Calculated properties

Q: What does rev-vdW-DF2 give for the SiH₂OC(CF₃)(CHC(CF₃)(O)) adsorbate on Ir(211) (remark: a pose with a barely broken bond is lower; some starts fell apart, so it may be short-lived)?
A: The shortest bond from adsorbate O to surface Ir is 2.05 Å, the shortest bond from adsorbate C to surface Ir is 2.15 Å, the shortest bond from adsorbate Si to surface Ir is 2.38 Å, the longest O-C bond length within the adsorbate is 1.36 Å, the longest C-C bond length within the adsorbate is 1.53 Å and the O-Si bond length within the adsorbate is 1.70 Å.